Calculated properties

polar orthorhombic (Pca21) ZrO2 with Be on 3.12% of the cation sites and compensating vacancies on 1.56% of the O sites, (111) film at -2% biaxial strain, one quasi-random Zr31BeO63 cell, uniform polarization reversal with oxygen crossing the cation planes, through Pbcm by r2SCAN+rVV10 (remark: this method missed its lab check; real films switch at far lower fields) → intrinsic coercive field from max. dE/dP along the path, forward switching 18.9 MV/cm, theoretical intrinsic coercivity from the steepest slope of the polarization-reversal path, backward 11.5 MV/cm
NbAl3 (space group I4/mmm), bismuth-on-aluminum substitution, energetically preferred site among the inequivalent ones by PBEsol on r2SCAN geometries (remark: not checked against measurements) → Bi impurity formation energy, referenced to bulk Bi and bulk Al 2.19 eV